Simulation summary

orthorhombic Fe2KS3 (Cmcm), at 300 K by r2SCAN meta-GGA -> lattice contribution to the thermal conductivity along a within one grain of size 100 nm 0.39 W m-1 K-1, single-grain lattice thermal conductivity κl (b axis, 100 nm grain) 0.26 W m-1 K-1, c-axis κph within one 100 nm crystallite 2.5 W m-1 K-1
hexagonal AlFeSm3S7 (P63), at 300 K by r2SCAN meta-GGA -> lattice contribution to the thermal conductivity along a within one grain of size 100 nm 0.50 W m-1 K-1, single-grain lattice thermal conductivity κl (b axis, 100 nm grain) 0.50 W m-1 K-1, c-axis κph within one 100 nm crystallite 0.79 W m-1 K-1
tetragonal SnZnMgSe4 (I-4), at 300 K by r2SCAN+rVV10 -> lattice contribution to the thermal conductivity along a within one grain of size 100 nm 2.7 W m-1 K-1, single-grain lattice thermal conductivity κl (b axis, 100 nm grain) 2.7 W m-1 K-1, c-axis κph within one 100 nm crystallite 2.9 W m-1 K-1
orthorhombic AuBiO3 (Pbcm), at 300 K by r2SCAN meta-GGA -> lattice contribution to the thermal conductivity along a within one grain of size 100 nm 0.81 W m-1 K-1, single-grain lattice thermal conductivity κl (b axis, 100 nm grain) 1.4 W m-1 K-1, c-axis κph within one 100 nm crystallite 2.2 W m-1 K-1
orthorhombic SnMnLi2S4 (Pna21), at 300 K by r2SCAN meta-GGA -> lattice contribution to the thermal conductivity along a within one grain of size 100 nm 2.4 W m-1 K-1, single-grain lattice thermal conductivity κl (b axis, 100 nm grain) 2.8 W m-1 K-1, c-axis κph within one 100 nm crystallite 3.8 W m-1 K-1
trigonal WSnCaO6 (P-31c), at 600 K by r2SCAN meta-GGA -> lattice contribution to the thermal conductivity along a within one grain of size 100 nm 2.6 W m-1 K-1, single-grain lattice thermal conductivity κl (b axis, 100 nm grain) 2.6 W m-1 K-1, c-axis κph within one 100 nm crystallite 1.4 W m-1 K-1
tetragonal Sn2PtRuNb2 (I-42d), at 300 K by r2SCAN meta-GGA -> lattice contribution to the thermal conductivity along a within one grain of size 100 nm 6.0 W m-1 K-1, single-grain lattice thermal conductivity κl (b axis, 100 nm grain) 6.0 W m-1 K-1, c-axis κph within one 100 nm crystallite 5.8 W m-1 K-1
tetragonal AlGaSrTe4 (P4/nbm), at 600 K by r2SCAN+rVV10 -> lattice contribution to the thermal conductivity along a within one grain of size 100 nm 0.62 W m-1 K-1, single-grain lattice thermal conductivity κl (b axis, 100 nm grain) 0.62 W m-1 K-1, c-axis κph within one 100 nm crystallite 0.97 W m-1 K-1
monoclinic InLaO3 (P21/m), at 300 K by r2SCAN meta-GGA -> lattice contribution to the thermal conductivity along a within one grain of size 100 nm 3.7 W m-1 K-1, single-grain lattice thermal conductivity κl (b axis, 100 nm grain) 5.5 W m-1 K-1, c-axis κph within one 100 nm crystallite 2.2 W m-1 K-1
monoclinic BeMgSe2 (Cm), at 300 K by r2SCAN meta-GGA -> lattice contribution to the thermal conductivity along a within one grain of size 100 nm 7.5 W m-1 K-1, single-grain lattice thermal conductivity κl (b axis, 100 nm grain) 12 W m-1 K-1, c-axis κph within one 100 nm crystallite 7.8 W m-1 K-1
rhombohedral NiMgO3 (R-3), at 600 K by r2SCAN+U -> lattice contribution to the thermal conductivity along a within one grain of size 100 nm 8.9 W m-1 K-1, single-grain lattice thermal conductivity κl (b axis, 100 nm grain) 8.9 W m-1 K-1, c-axis κph within one 100 nm crystallite 6.0 W m-1 K-1
orthorhombic AgPd2P2O8 (Fddd), at 600 K by r2SCAN meta-GGA -> lattice contribution to the thermal conductivity along a within one grain of size 100 nm 2.9 W m-1 K-1, single-grain lattice thermal conductivity κl (b axis, 100 nm grain) 1.5 W m-1 K-1, c-axis κph within one 100 nm crystallite 2.0 W m-1 K-1
monoclinic TiCu2Se3 (C2/m), at 300 K by r2SCAN meta-GGA -> lattice contribution to the thermal conductivity along a within one grain of size 100 nm 1.2 W m-1 K-1, single-grain lattice thermal conductivity κl (b axis, 100 nm grain) 2.0 W m-1 K-1, c-axis κph within one 100 nm crystallite 1.1 W m-1 K-1
monoclinic Ca3K2Si3O10 (C2/c), at 300 K by r2SCAN meta-GGA -> lattice contribution to the thermal conductivity along a within one grain of size 100 nm 1.7 W m-1 K-1, single-grain lattice thermal conductivity κl (b axis, 100 nm grain) 1.2 W m-1 K-1, c-axis κph within one 100 nm crystallite 1.4 W m-1 K-1
monoclinic Ni2CaO4 (P2/c), at 600 K by r2SCAN+U -> lattice contribution to the thermal conductivity along a within one grain of size 100 nm 3.1 W m-1 K-1, single-grain lattice thermal conductivity κl (b axis, 100 nm grain) 4.5 W m-1 K-1, c-axis κph within one 100 nm crystallite 2.6 W m-1 K-1
rhombohedral DyRbO2 (R-3m), at 600 K by r2SCAN meta-GGA -> lattice contribution to the thermal conductivity along a within one grain of size 100 nm 3.7 W m-1 K-1, single-grain lattice thermal conductivity κl (b axis, 100 nm grain) 3.7 W m-1 K-1, c-axis κph within one 100 nm crystallite 1.7 W m-1 K-1